{"formula": "amorphous InGaZnO4 (a-InGaZnO4)", "case": "O atom (neighbours Ga at 1.95 Å (which has 5 O), Zn at 2.06 Å (4 O), In at 2.12 Å (5 O), In at 2.29 Å (5 O); 1.58 Å from the defect) at an O vacancy (charge +2; the missing O was bonded to 1 In, 1 Ga and 2 Zn; nearest metals Ga at 2.0 Å, Zn at 2.1 Å, Zn at 2.2 Å, In at 2.4 Å and Ga at 3.5 Å), 1 eV broadening, energy scale calibrated to ZnO's measured peak", "xc": "r2SCAN with a full core hole", "remark": "such values missed their lab check; a learned potential made the glass", "oxygen K-edge absorption peak energy (5th of 5 peaks) [eV]": 545.0}
{"formula": "reaction Mo(CH2CHCH2)Cp(CO)2* → Mo(CH2CHCH2)(CO)2* + (Cp)* on Mo(321)", "xc": "harmonic transition-state theory on r2SCAN+rVV10//rev-vdW-DF2", "remark": "the same calculation in rev-vdW-DF2 missed its lab check on barriers; the barrier may be far too high, as the path may not begin at the reactant's lowest pose", "log10 of the forward rate coefficient in s⁻¹ at 200 °C": 2.1, "log10 of the forward rate coefficient in s⁻¹ at 300 °C": 4.3, "log10 of the forward rate coefficient in s⁻¹ at 400 °C": 5.8, "log₁₀(k_−1/s⁻¹), reverse step, per site with θ = 1 for each reacting adsorbate, T = 300 °C": -11.0, "log10 of the reactive sticking coefficient at 300 °C": 0.0}
{"formula": "low quartz (silica)", "case": "interstitial Si (Si_i), charge +3, spin 1/2, about C1 symmetry, nucleus: Si with 3 O at 1.58 to 1.78 Å and 1 Si at 2.61 Å, part of the defect and with the most spin", "xc": "DD-PBE0 on HSE06 geometries", "remark": "this charge is never the stable one", "site spin magnetisation (Voronoi-cell integration) [electrons]": 0.639}
{"formula": "free-standing (110) slab of cubic (Fm-3m) HfO2 with 8 cation layers", "case": "with 2 H2O taken up on each face per 36 Å² cell", "xc": "LDA on r2SCAN+rVV10 geometries", "remark": "not checked against measurements", "relative energy of the parent bulk polymorph, referenced to bulk monoclinic P21/c [meV per cation]": 166.0}
{"formula": "clean Ru(0001)", "case": "C atom (in C6H13S; bonded to 2 H and 2 C; one of 4 alike) of reacted HexSH (split into C6H13S (on Ru) and H (on Ru)), coverage 0.99 per nm²", "xc": "PBEsol ΔSCF on r2SCAN+rVV10 geometries", "remark": "its lab check passed, but had no case like this; other products may be lower", "binding energy of the C 1s photoemission line (zero at the Fermi level, calibrated using one measured line) [eV]": 284.24}